First-principles data

Task: estimate the LDA result for intermetallic HfZr2 in P6/mmm.
Answer: DOS near EF (about ±0.2 eV) 0.827 states/eV per atom and avg. Fermi velocity vF 3.561 10⁵ m/s

Q: What does rVV10 give for a two-dimensional crystal of alpha-RuI3 in R-3 (layer count 5)?
A: The DOS near EF (about ±0.2 eV) is 1.223 states/eV per atom.

Q: What does LDA give for intermetallic Fe4Pt4Ni in I4/mmm?
A: The DOS near EF (about ±0.2 eV) is 1.084 states/eV per atom, the spin polarization P close to the Fermi level is -49.18 % and the largest local magnetic moment (spin contribution) is 2.818 Bohr magnetons.

Task: estimate the r2SCAN result for CaBi in P4/mmm.
Answer: DOS near EF (about ±0.2 eV) 0.341 states/eV per atom and avg. Fermi velocity vF 11.53 10⁵ m/s

Q: What does HSE06 give for the (311) face of L12 PdCu3 (film thickness 4.4 Å) (remark: doubtful)?
A: The DOS near EF (about ±0.2 eV) is 0.190 states/eV per atom.

Q: What does r2SCAN give for the (100) surface of Fe2Pt4Ni3 in C2/m (7.8 Å film)?
A: The DOS near EF (about ±0.2 eV) is 0.613 states/eV per atom, the spin polarization P close to the Fermi level is -43.57 % and the largest local magnetic moment (spin contribution) is 3.485 Bohr magnetons.

Task: estimate the HSE06+D3(BJ) result for a two-dimensional crystal of niobium telluride (NbTe3) in Cmcm (layer count 2).
Answer: DOS near EF (about ±0.2 eV) 0.274 states/eV per atom

Q: What does LDA give for a two-dimensional crystal of PdSeS in P3m1 (layer count 2)?
A: The DOS near EF (about ±0.2 eV) is 0.352 states/eV per atom.